DFT results

According to r2SCAN, SrMnO3 in Pm-3m (remark: not the ground state; doubtful) has a density of states within about 0.2 eV of the Fermi level of 0.105 states/eV per atom and a spin polarisation near the Fermi level of -33.96 %. At the PBEsol level, AuCu3-type ThSn3 (under biaxial strain of -1% in the (001) plane) shows a density of states within about 0.2 eV of the Fermi level of 0.725 states/eV per atom, an energy relative to the unstrained cell of 1.103 meV/atom and a mean in-plane stress, positive in tension of -0.689 GPa. According to PBE, trigonal ordered HgHf0.5Zr0.5Si in P-3m1 has a density of states within about 0.2 eV of the Fermi level of 0.735 states/eV per atom. According to PBE, monoclinic ordered PbGe0.5Si2.5 in Cm (uniaxial strain ∥ [010]: -3%) has a density of states within about 0.2 eV of the Fermi level of 0.094 states/eV per atom.